DFT results

tetragonal barium niobium tin oxide (Ba2NbSnO6) (space group I4/m), on the lattice of Sr2NbSnO6; r2SCAN meta-GGA; density of states N(E) averaged over approximately E_F ± 0.2 eV 0.758 states/eV per atom
orthorhombic RuCoIrPdSi8 (space group Pmm2); RPBE; density of states N(E) averaged over approximately E_F ± 0.4 eV 0.317 states/eV per atom